Within r2SCAN+rVV10, freestanding 1T-SnSe2 monolayer with one Au adatom is found to have a q at E_F = E_VBM + E_g/2 of 1 e.